Crystal	Space group	System	Functional	Remark	Result
parallel-stacked bilayer H-MoTe<sub>2</sub> (AbA BcB)	-	+2% in-plane biaxial strain, sites labeled bottom to top, uppercase for anions and lowercase for cations	DFT-LDA	not checked against measurements	d<sub>int</sub> (distance between the layers' facing atomic planes) 3.265 Å; electrostatic potential difference (vacuum above minus vacuum below) -82.8 mV; interlayer shear frequency ω<sub>S</sub> in the rigid-layer model 19.1 cm-1; rigid-layer breathing mode frequency 26.3 cm-1; energy difference between the two topmost valence bands at K 99 meV; average electrostatic potential at the top-layer atoms relative to the bottom-layer atoms -78.5 mV
germanium	Fd-3m	tensile axis [100], superimposed isotropic tension held at 2 GPa, remaining stresses relaxed, with the hydrostatically expanded crystal as the stress and strain reference	HSE06 on r2SCAN geometries	on a coarse k-mesh that may miss the band edges	E<sub>g</sub> at the highest stress reached with r2SCAN 0.00 eV